Simulation summary

At the r2SCAN level, CaPbTi$_{2}$O$_{6}$ (Amm2) shows an E$_{form}$ of -3.0 eV per atom. According to PBEsol, Ir$_{3}$Ga$_{2}$Al (P4/mmm) has an electronic DOS in a window of about ±0.2 eV centered on the Fermi energy of 0.365 states/eV per atom, a polycrystalline shear modulus in the Voigt-Reuss-Hill approximation of 73.20 GPa, an aggregate Young's modulus Y (VRH) of 199.7 GPa, an elastic stiffness coefficient c$_{11}$ of 321.6 GPa, an elastic stiffness coefficient c$_{12}$ of 202.3 GPa and an elastic stiffness coefficient c$_{13}$ of 211.9 GPa. At the r²SCAN+rVV10 level, Cl2FPbTl (#11) shows an E$_{form}$ of -1.6 eV per atom. According to SevenNet-l3i5 (machine-learned potential), IrLiSe2 (#164) has an average volume per atom of 19 Å^3/atom.